Simulation summary

[r2SCAN+rVV10 with HSE06 band edges] I4/mmm In(101) on P-3m1 La2O3(0001) (remark: this method failed a lab check: a barrier's change between two metals on one substrate): n-SBH = 2.06 eV, p-SBH = 3.22 eV
[r2SCAN+rVV10 with HSE06 band edges] Fe(100) contact on SrO(100), coincidence cell 2 (remark: this method failed a lab check: a barrier's change between two metals on one substrate): n-SBH = 1.31 eV, p-SBH = 3.47 eV